Simulation summary

formula	symmetry	system	theory	remark	result
Zr3Ca2O8	#12	(100)-oriented surface, film thickness 15.7 Å	DFT-HSE06	-	ionisation energy 5.3 eV
ZnTi2N	#63	(001)-oriented surface, film thickness 6.2 Å	DFT-PBEsol	-	surface energy 1.9 J m⁻²
Sn7Ir5	#107	Ru substitutional on Ir (9-fold site), 1/15 substitution	r2SCAN+rVV10	-	substitution energy 0.3 eV
SnTaSe2	#187	-	DFT-HSE06	doubtful: it includes the strain energy of another functional's geometry	ΔE_f -0.7 eV atom⁻¹